Simulation summary

Formula & Functional & VBM of the film relative to the substrate [eV] & CBM of the film relative to the substrate [eV] \\
\hline
β-ThCl4 (001)/cubic Si (100) interface, fit 2 & r2SCAN+rVV10 with HSE06 band edges & -2.86 & 1.10 \\
orthorhombic BaCu2Se2 (101)/rhombohedral Bi2GeTe4 (0001) interface & r2SCAN+rVV10 with HSE06 band edges & 0.426 & 1.77 \\
monoclinic Y2MoO6 (100)/orthorhombic PdS2 (001) interface & r2SCAN+rVV10 with HSE06 band edges & -1.51 & 0.919 \\
PbFCl-type CaHBr (001)/orthorhombic Zn2SnO4 (001) [spinel (100)] interface & r2SCAN+rVV10 with HSE06 band edges & -1.27 & 1.07 \\
orthorhombic ThS2 (001)/rhombohedral YOF (0001) interface & r2SCAN+rVV10 with HSE06 band edges & 3.08 & -1.93 \\
monoclinic BiS2 (10-1)/β-Ba2TiO4 (001) interface & r2SCAN+rVV10 with HSE06 band edges & 1.89 & -2.45 \\
rhombohedral NaInS2 (10-11)/rhombohedral YOF (0001) interface & r2SCAN+rVV10 with HSE06 band edges & 1.46 & -2.40 \\
antifluorite K2S (111)/cubic Rb2S (111) interface & r2SCAN+rVV10 with HSE06 band edges & -0.123 & 0.272 \\
tetragonal Ba2HfS4 (001)/orthorhombic GeAsSe (001) interface & r2SCAN+rVV10 with HSE06 band edges & 0.618 & -0.0366 \\
cubic SrN2O6 (100)/orthorhombic MoO3 (100) interface & r2SCAN+rVV10 with HSE06 band edges & 0.416 & 2.99 \\
cubic InAs (100)/orthorhombic PtGeSe (010) interface & r2SCAN+rVV10 with HSE06 band edges & 0.0767 & -0.530 \\
cubic La2Hf2O7 (110)/orthorhombic InS (100) interface & r2SCAN+rVV10 with HSE06 band edges & -1.30 & 2.72 \\